Computed values

When a Zn atom (bonded to 5 O; 3.91 Å from the defect) at an O vacancy holding one H (charge +1; as H on metal; the missing O was bonded to 2 In and 1 Ga; nearest metals Ga at 1.8 Å, In at 2.2 Å, In at 3.0 Å, Ga at 3.7 Å and Ga at 3.7 Å) in amorphous InGaZnO4 is calculated with HSE06 on r²SCAN geometries (remark: such values missed their lab check; a learned potential made the glass), the zinc-67 quadrupolar coupling C_Q is 15.3 MHz.